Simulation summary

BaCa2Mg (P4/mmm, No. 123), Zn at the Mg position, 1 in 8 by PBEsol => substitution energy -0.14 eV
Sc12CuIn3 (P4/mmm, No. 123), Pb at the In position (site 1 of 2), 1 in 6 by r2SCAN (remark: doubtful: the average over energy may be far from the value at the Fermi level itself, and can even change the other way) => spin polarisation near the Fermi level 45.94 %
CdMn2Br6 (P-31m, No. 162), atomically thin sheet, 2 layers by BEEF-vdW => ionization potential 6.48 eV
LaAgZn2 (Fm-3m, No. 225), (110)-oriented surface, 7.2 Å film by SevenNet-l3i5 (machine-learned potential) => surface energy 0.50 J/m²
Y2GeMoO8 (I-4, No. 82), Si at the Ge position, 1 in 4 by LDA (remark: doubtful: it includes the strain energy of another functional's geometry) => substitution energy -3.28 eV
Ba2CuSi2O7 (P-421m), Bi substituting for Si, 1 in 8 by r2SCAN => substitution energy 8.03 eV
HgZn4S3Se2 (Imm2, No. 44), (100)-oriented surface, 7.9 Å film by TASK => ionization potential 5.94 eV
TaFe (Pm-3m, No. 221), (110)-oriented surface, 10.7 Å film by HISS => calculated band gap 0.00 eV
Cu2ZrS3 (C2/m, No. 12), (100)-oriented surface, 9.1 Å film by WC => calculated smallest direct gap 1.116 eV
Li3AgF4 (Pm-3m, No. 221) by WC (remark: doubtful: it includes the strain energy of another functional's geometry) => energy of mixing from LiF and AgF in the Fm-3m structure 199.4 meV/atom
MoSi2-type Ti2Pd (I4/mmm, No. 139), Sr at the Ti position, 1 in 18 by r2SCAN+SOC => density of states within about 0.4 eV of the Fermi level 0.791 states/eV per atom
HfMoSi4 (P4/mmm, No. 123), (110)-oriented surface, 6.8 Å film by TM => surface energy 2.24 J/m²
PtPdTe3S (P3m1), sheet, 1 layer by OFR2 (remark: doubtful: the average over energy may be far from the value at the Fermi level itself, and can even change the other way) => density of states within about 0.2 eV of the Fermi level 0.562 states/eV per atom
Ti3Co2Cu, (110) surface slab, about 8 Å thick by r2SCAN (remark: doubtful) => density of states within about 0.2 eV of the Fermi level 0.737 states/eV per atom, spin polarisation near the Fermi level 20.11 %, largest spin moment on one atom 1.421 μB
TaCuZn2, (110) surface slab, about 8 Å thick, with Ni for the outermost Cu by WC => work function 3.87 eV
HfZrS3Te (P-3m1), neutral Zr vacancy, 36-atom cell, from the pure elements by r2SCAN+D3(BJ) (remark: doubtful) => formation energy 5.04 eV
TiSnPt2Se8 (Cm), sheet, 2 layers by HSE06+D3 => electron affinity 4.67 eV
Y3Ge2Si2 (C2/m) by HSEsol => calculated band gap 0.00 eV
TiAlCoCu2 (Cmcm, No. 63) by TM => calculated band gap 0.00 eV
ilmenite-type zinc metagermanate (R-3, No. 148), Sn at the Zn position, 1 in 8 by r2SCAN => calculated widest gap near the Fermi level 2.047 eV, calculated gap between filled and empty levels 1.205 eV
WMo8Pt3 (P2/m, No. 10), neutral Mo vacancy (site 4 of 5), 24-atom cell by r2SCAN+D3(BJ) => density of states within about 0.4 eV of the Fermi level 0.850 states/eV per atom
InGaAsSb (P3m1, No. 156) by r2SCAN => calculated band gap 0.16 eV
MgY2 (P4/mmm) by optPBE-vdW => density of states within about 0.4 eV of the Fermi level 1.291 states/eV per atom
Hf3Cu (P4/mmm, No. 123), Ti at the Hf position (13-fold site), 1 in 24 by r2SCAN => lattice constant a 3.140 Å, lattice constant c 7.829 Å, mean distance from the doped site to its 13 nearest neighbours 3.019 Å, change in volume per atom -0.770 %
SnGe3STe2Se (P1, No. 1) by r2SCAN => shear modulus (Hill average) 18.87 GPa, Young's modulus (Hill average) 47.24 GPa, highest zone-centre vibration of the computed cell 226.8 cm⁻¹, Poisson's ratio (Hill average) 0.252, longitudinal speed of sound in a polycrystal 3.224 km/s, transverse speed of sound in a polycrystal 1.857 km/s
Ta4Ga2C, (100) film, about 7 Å thick (on the ordered crystal's own axes), with Nb for the outermost Ta by HSE06 => density of states within about 0.2 eV of the Fermi level 0.451 states/eV per atom
Bi2SbGaTe6, atomically thin sheet by HSE06 (remark: doubtful: the cells may differ in a second way, such as a distortion that only some of them made, so their differences needn't come from the stated change) => calculated widest gap near the Fermi level 0.646 eV
Ba3Ru2NiO9 (P-3m1), Ir substituting for Ru, 1 in 4 by HSE06 (remark: not the ground state; doubtful) => net spin moment of the cell 3 μB, largest spin moment on one atom 1.916 μB
MgOsO4, (010) surface slab, about 13 Å thick ({110} on the underlying tetragonal axes), with Se for the outermost O by PBEsol => density of states within about 0.2 eV of the Fermi level 0.492 states/eV per atom, spin polarisation near the Fermi level 28.31 %
Gd2Sn2O7 (Fd-3m), Zr substituting for Gd, 1 in 8 by r2SCAN (remark: doubtful) => net spin moment of the cell 48.11 μB, largest spin moment on one atom 6.917 μB
ZnWO4 (zinc tungstate) (P21/c, No. 14), (010)-oriented surface, 9.3 Å film by HISS => calculated smallest direct gap 5.359 eV
Hf5MnFe4 (P4/mmm, No. 123) by PBEsol => elastic constant C13 97.86 GPa, elastic constant C33 357.1 GPa, elastic constant C44 65.11 GPa, Poisson's ratio (Hill average) 0.299, longitudinal speed of sound in a polycrystal 4.781 km/s, transverse speed of sound in a polycrystal 2.559 km/s